HSE06 gives anatase (titanium dioxide) a net magnetic moment of 0.0 μB per atom. r2SCANh predicts that SmHS (P63/mmc) (remark: 4f moments left out) has a net magnetic moment of 0.0 μB per atom. r2SCAN+rVV10 predicts that Cu2H (P-3m1) has a net magnetic moment of 0.0 μB per atom. r2SCAN predicts that FePdS (P21/m) has a net magnetic moment of 0.0 μB per atom. r2SCAN predicts that orthorhombic CuCoVO4(OH) (P2_12_12_1) has a net magnetic moment of 0.2 μB per atom. HSE06 predicts that tetragonal bismuth zinc oxide (Bi2ZnO6) (P4_2/mnm) has a net magnetic moment of 0.0 μB per atom. r2SCAN+rVV10 gives monoclinic cesium cadmium telluride (Cs2Cd3Te4) (P2/c) a net magnetic moment of 0.0 μB per atom. r2SCAN+rVV10 gives trigonal Mo2SiSe2S4 (P-3m1) a net magnetic moment of 0.0 μB per atom. vdW-DF3-opt2 gives Ca3SCl (P-3m1) a net magnetic moment of 0.0 μB per atom. r2SCAN gives tetragonal tungsten oxytetrabromide (I4) a net magnetic moment of 0.0 μB per atom. r2SCAN gives triclinic mercury zinc sulfide (Hg11ZnS12) (P1) a net magnetic moment of 0.0 μB per atom. r2SCAN gives Tl2CuZnScSe4 (R3m) a net magnetic moment of 0.0 μB per atom.